Calculated properties

formula; space group; theory; remark; result; lab value
CsCuPTe2Se; #14; Boltzmann equation in the hybrid HSE06; -; "relative weight of the Wigner coherence term in κ_lat at 300 K (BTE with the HSE06 hybrid functional) 20.00 %; lattice thermal conductivity anisotropy ratio κ_max/κ_min at 300 K (BTE, HSE06) 3.71; lattice thermal conductivity along the least conductive direction at 300 K (BTE, HSE06) 0.21 W/m-K; mean relative phonon linewidth at 300 K (BTE, HSE06) 4.00 %; κl,avg (HSE06, T = 300 K) 0.46 W/m-K"; -
MgMnB2O5; #2; Boltzmann equation in the hybrid HSE06; -; "relative weight of the Wigner coherence term in κ_lat at 300 K (BTE with the HSE06 hybrid functional) 10.27 %; mean relative phonon linewidth at 300 K (BTE, HSE06) 2.35 %"; -
ZnMnGa4S8; #81; Boltzmann equation in the hybrid HSE06; -; "relative weight of the Wigner coherence term in κ_lat at 300 K (BTE with the HSE06 hybrid functional) 0.87 %; mean relative phonon linewidth at 300 K (BTE, HSE06) 0.95 %"; -
Cs2RbGaOS2; #14; Boltzmann equation in the hybrid HSE06; -; "relative weight of the Wigner coherence term in κ_lat at 300 K (BTE with the HSE06 hybrid functional) 42.60 %; lattice thermal conductivity anisotropy ratio κ_max/κ_min at 300 K (BTE, HSE06) 1.23; lattice thermal conductivity along the least conductive direction at 300 K (BTE, HSE06) 0.29 W/m-K; mean relative phonon linewidth at 300 K (BTE, HSE06) 7.44 %; κl,avg (HSE06, T = 300 K) 0.33 W/m-K"; -
CaSc2O4 (calcium scandate); #62; Boltzmann equation in the hybrid HSE06; -; "relative weight of the Wigner coherence term in κ_lat at 300 K (BTE with the HSE06 hybrid functional) 10.29 %; lattice thermal conductivity anisotropy ratio κ_max/κ_min at 300 K (BTE, HSE06) 2.37; lattice thermal conductivity along the least conductive direction at 300 K (BTE, HSE06) 4.64 W/m-K; mean relative phonon linewidth at 300 K (BTE, HSE06) 1.92 %; average κL at 300 K (HSE06, BTE) 6.78 W/m-K; HSE06 mean lattice thermal conductivity κ_lat at 300 K including boundary scattering in 20 nm grains 3.8 W/m-K"; -
ScGa2RhO6; #8; Boltzmann equation in the hybrid HSE06; -; "relative weight of the Wigner coherence term in κ_lat at 300 K (BTE with the HSE06 hybrid functional) 0.50 %; lattice thermal conductivity anisotropy ratio κ_max/κ_min at 300 K (BTE, HSE06) 2.55; lattice thermal conductivity along the least conductive direction at 300 K (BTE, HSE06) 19.64 W/m-K; mean relative phonon linewidth at 300 K (BTE, HSE06) 0.67 %; κl,avg (HSE06, T = 300 K) 31.9 W/m-K"; -
Be2SeS; P-4m2; Boltzmann equation in the hybrid HSE06; -; "relative weight of the Wigner coherence term in κ_lat at 300 K (BTE with the HSE06 hybrid functional) 0.08 %; lattice thermal conductivity anisotropy ratio κ_max/κ_min at 300 K (BTE, HSE06) 1.39; lattice thermal conductivity along the least conductive direction at 300 K (BTE, HSE06) 66.79 W/m-K; mean relative phonon linewidth at 300 K (BTE, HSE06) 0.24 %; average κL at 300 K (HSE06, BTE) 84.21 W/m-K; HSE06 mean lattice thermal conductivity κ_lat at 300 K including boundary scattering in 20 nm grains 11.6 W/m-K"; -
Y3ScO6; #148; Boltzmann equation in the hybrid HSE06; -; "relative weight of the Wigner coherence term in κ_lat at 300 K (BTE with the HSE06 hybrid functional) 4.13 %; lattice thermal conductivity anisotropy ratio κ_max/κ_min at 300 K (BTE, HSE06) 1.10; lattice thermal conductivity along the least conductive direction at 300 K (BTE, HSE06) 11.40 W/m-K; mean relative phonon linewidth at 300 K (HSE06) 1.5 %; average κL at 300 K (HSE06, BTE) 12.20 W/m-K"; -
Pt2Ga2O7; P2/m; Boltzmann equation in the hybrid HSE06; -; "relative weight of the Wigner coherence term in κ_lat at 300 K (BTE with the HSE06 hybrid functional) 3.99 %; lattice thermal conductivity anisotropy κ_max/κ_min at 300 K (HSE06) 3.2; smallest principal value of the lattice thermal conductivity tensor at 300 K (HSE06) 7.06 W/m-K; mean relative phonon linewidth at 300 K (HSE06) 1.2 %; average κL at 300 K (HSE06, BTE) 12.67 W/m-K"; -
KAgV2Te2O12; #8; Boltzmann equation in the hybrid HSE06; -; "relative weight of the Wigner coherence term in κ_lat at 300 K (BTE with the HSE06 hybrid functional) 34.00 %; lattice thermal conductivity anisotropy ratio κ_max/κ_min at 300 K (BTE, HSE06) 1.67; lattice thermal conductivity along the least conductive direction at 300 K (BTE, HSE06) 1.22 W/m-K; mean relative phonon linewidth at 300 K (HSE06) 4.3 %; κl,avg (HSE06, T = 300 K) 1.57 W/m-K"; -
ordered Sn0.25Ge0.25Si0.5; #33; Boltzmann equation in the hybrid HSE06; -; "relative weight of the Wigner coherence term in κ_lat at 300 K (BTE with the HSE06 hybrid functional) 0.24 %; lattice thermal conductivity anisotropy ratio κ_max/κ_min at 300 K (BTE, HSE06) 1.08; lattice thermal conductivity along the least conductive direction at 300 K (BTE, HSE06) 26.75 W/m-K; mean relative phonon linewidth at 300 K (BTE, HSE06) 0.39 %; κl,avg (HSE06, T = 300 K) 28.1 W/m-K"; -
Nb2O5 (niobium pentoxide); #5; Boltzmann equation in the hybrid HSE06; relaxed again into space group C2/m, with a volume 57% larger than its try's; "relative weight of the Wigner coherence term in κ_lat at 300 K (BTE with the HSE06 hybrid functional) 15.74 %; lattice thermal conductivity anisotropy ratio κ_max/κ_min at 300 K (BTE, HSE06) 2.35; lattice thermal conductivity along the least conductive direction at 300 K (BTE, HSE06) 1.80 W/m-K; mean relative phonon linewidth at 300 K (BTE, HSE06) 7.07 %; κl,avg (HSE06, T = 300 K) 3.4 W/m-K"; Nb2O5 (amorphous): thermal conductivity 1.1 W/(m K) (film, 298 K, after heating to 500 C, picosecond thermoreflectance)
Li7NbO6; #146; Boltzmann equation in the hybrid HSE06; -; "relative weight of the Wigner coherence term in κ_lat at 300 K (BTE with the HSE06 hybrid functional) 24.31 %; lattice thermal conductivity anisotropy ratio κ_max/κ_min at 300 K (BTE, HSE06) 1.38; smallest principal value of the lattice thermal conductivity tensor at 300 K (HSE06) 3.10 W/m-K; mean relative phonon linewidth at 300 K (BTE, HSE06) 5.34 %; average κL at 300 K (HSE06, BTE) 3.44 W/m-K"; -
Cu3Nb2O8; #2; Boltzmann equation in the hybrid HSE06; -; "relative weight of the Wigner coherence term in κ_lat at 300 K (BTE with the HSE06 hybrid functional) 7.00 %; mean relative phonon linewidth at 300 K (BTE, HSE06) 2.40 %"; -
Y2ScN3; #164; Boltzmann equation in the hybrid HSE06; -; "relative weight of the Wigner coherence term in κ_lat at 300 K (BTE with the HSE06 hybrid functional) 3.82 %; lattice thermal conductivity anisotropy ratio κ_max/κ_min at 300 K (BTE, HSE06) 1.06; lattice thermal conductivity along the least conductive direction at 300 K (BTE, HSE06) 11.97 W/m-K; mean relative phonon linewidth at 300 K (BTE, HSE06) 2.02 %; κl,avg (HSE06, T = 300 K) 12.5 W/m-K"; -
Ga4SnO8; #12; Boltzmann equation in the hybrid HSE06; -; "relative weight of the Wigner coherence term in κ_lat at 300 K (BTE with the HSE06 hybrid functional) 2.73 %; lattice thermal conductivity anisotropy κ_max/κ_min at 300 K (HSE06) 2.4; smallest principal value of the lattice thermal conductivity tensor at 300 K (HSE06) 8.25 W/m-K; mean relative phonon linewidth at 300 K (HSE06) 1.4 %; average κL at 300 K (HSE06, BTE) 13.14 W/m-K"; -